Computed values

A neutral missing Ir atom in cubic IrFe<sub>4</sub>Cr (space group F-43m) (24-atom cell) was studied in PBEsol (remark: doubtful), where its mean outward shift of the defect site's first shell of neighbours equals -0.002 Å and its largest shift of a host atom equals 0.010 Å.
A neutral La-on-Y antisite (site 4 of 5) in LaY14Zr (space group P4/mmm) (32-atom cell) was studied in r2SCAN, where its mean outward shift of the defect site's first shell of neighbours equals 0.012 Å and its largest shift of a host atom equals 0.024 Å.
Within r2SCAN, neutral Zr on the Ni site (7-fold site) in hexagonal Ni<sub>3</sub>ZrGe<sub>2</sub> (space group P6<sub>3</sub>/mmc) (36-atom cell) is found to have a mean outward shift of the defect site's first shell of neighbours of 0.252 Å and a largest shift of a host atom of 0.772 Å.
Within r2SCAN, neutral Pt on the Co site in tetragonal SnPt<sub>6</sub>Co (space group P4/mmm) (32-atom cell) is found to have a mean outward shift of the defect site's first shell of neighbours of 0.031 Å and a largest shift of a host atom of 0.054 Å.
Within PBEsol, a neutral missing Ni atom (next to 5 Fe, 4 Ni and 3 Rh) in triclinic Ni<sub>5</sub>Rh<sub>4</sub>Fe<sub>4</sub> (space group P-1) (26-atom cell) is found to have a mean outward shift of the defect site's first shell of neighbours of -0.020 Å and a largest shift of a host atom of 0.061 Å.
Within rVV10, a neutral missing S atom in orthorhombic SnSCNF (space group Pnma) (40-atom cell) is found to have a mean outward shift of the defect site's first shell of neighbours of -0.233 Å and a largest shift of a host atom of 0.605 Å.
Neutral Mo on the Te site in monoclinic ordered MoS<sub>1.5</sub>Te<sub>0.5</sub> (space group C2/m) (24-atom cell) was studied in r²SCAN+rVV10, where its mean outward shift of the defect site's first shell of neighbours equals -0.056 Å and its largest shift of a host atom equals 0.089 Å.
Within PBEsol, a neutral missing Ba atom in monoclinic MoCaBa<sub>2</sub>O<sub>6</sub> (space group C2/m) (30-atom cell) is found to have a mean outward shift of the defect site's first shell of neighbours of 0.130 Å and a largest shift of a host atom of 0.369 Å.